Computed values

* a-In-Ga-O (cation ratio In:Ga = 1:1), In atom (bonded to 5 O; 3.09 Å from the defect) at interstitial H (charge +1; as a hydroxyl; nearest metals In at 2.5 Å, Ga at 2.7 Å, In at 2.7 Å, In at 2.8 Å and Ga at 2.9 Å): HSE06 on r2SCAN geometries (remark: such values missed their lab check, which had only other elements; a learned potential made the glass) quadrupole coupling C_Q of ¹¹⁵In 172 MHz
* the aqueous cleavage of the Si-O bond of SiF3-OSi(OH)3 (a cluster model of SiO2) by F⁻, 2 further explicit waters, etchant at 1 mol/L, associative path: B3LYP-D4/C-PCM (remark: this method missed its lab check) Gibbs energy rise at 25 °C (between the two points that set ωB97M-V's barrier) 51.9 kJ/mol
* the reaction Rh(acac)(cod)* → Rh(acac)* + cod* on Rh(211) precovered with 7.9 NH per nm², 1.78 nm² cell, acac: acetylacetonate, cod: 1,5-cyclooctadiene: harmonic transition-state theory on r2SCAN+rVV10//rev-vdW-DF2 (remark: the same calculation in rev-vdW-DF2 missed its lab check on clean surfaces' barriers; the surface itself rearranges; the path may rise further; only an estimate, as no saddle converged; the slab's lower magnetic state isn't used; may be too fast, as any rise to the separated fragments isn't counted) log10 of the forward rate constant in s⁻¹ (200 °C) -5.6, log10 of the forward rate constant in s⁻¹ (300 °C) -2.5, log10 of the forward rate constant in s⁻¹ (400 °C) -0.3, log10 of the reaction probability per collision from the gas (300 °C, if the layer doesn't block it) -7.0
* a-In–Ga–Zn–O with cation ratio In:Ga:Zn = 3:1:1, In atom (bonded to 6 O; 3.19 Å from the defect) at interstitial H (charge -1; as a hydroxyl; nearest metals Zn at 2.5 Å, Ga at 2.7 Å, In at 2.7 Å, Zn at 2.7 Å and In at 2.9 Å): r²SCAN (remark: such values missed their lab check, which had only other elements; a learned potential made the glass; it may ionize in a larger cell; metals trap two of the electrons, and in HSE06 such forms are almost never as stable as charge +1) quadrupole coupling C_Q of ¹¹⁵In -253 MHz, field-gradient asymmetry η 0.27
* extra nickel atom in a low-density model of amorphous SiO2, charge state +1, ground-state site in each structural model, averaged over models: r²SCAN (remark: the glass is a bond-switching model) Bader charge of Ni 0.77 e, net spin moment 1 μB
* a-In-Zn-O (cation ratio In:Zn = 1:1), O atom (neighbours Zn at 1.93 Å (which has 3 O), In at 2.19 Å (6 O), In at 2.20 Å (6 O), In at 2.32 Å (5 O); 2.56 Å from the defect) at an O vacancy (charge +2; the missing O was bonded to 2 In and 2 Zn; nearest metals Zn at 2.4 Å, In at 2.5 Å, Zn at 2.7 Å, In at 2.8 Å and Zn at 2.9 Å): r2SCAN with a full core hole (remark: such values missed their lab check; a learned potential made the glass) shift of the onset of the O K-edge absorption (relative to the same atom without the defect) -0.09 eV, shift of the centroid of the O K-edge absorption (relative to the same atom without the defect) 0.06 eV
* bare GaN(10-10), reaction N2H4 → NHNH2* + H* (dissociative adsorption), 0.99 nm² cell: RPBE//r2SCAN+rVV10 (remark: r2SCAN+rVV10 missed its lab check on barriers) activation barrier (from the adsorbed state) 0.13 eV, transition-state energy (relative to the separated reactants) -1.06 eV, reverse barrier 0.59 eV
* AlN(0001) with three NH2 and one NH3 per four surface Al atoms (one adsorbate on each), band of the Al-N stretch of NH3 bonded to Al (mixed with the motion of the slab's own bonds; wag of NH2 bonded to Al; 5 modes per cell), slab model with a cell area of 1.0 nm²: r2SCAN+rVV10 (remark: the slab has an unscreened polarization field) mean length of the stretching bonds 1.931 Å, Cartesian force constant between the bond's two atoms (along the bond) 8.5 eV/Å², share of the named motion in the band 47 %